With HSE06+D3, we obtain for c-Zr3N4 (I-43d) a calculated direct gap Eg^dir of 1.60 eV. As measured, Zr3N4 (I-43d) has a band gap of 1.6 eV (cubic Th3P4 type, direct; spectroscopy combined with theory, soft X-ray spectroscopy).